Simulation summary

When In replacing Nb (In_Nb) in Nb-Pt compound NbPt2 in #71 (1 in 9) is calculated with PBEsol, the energy of substitution is 1.83 eV.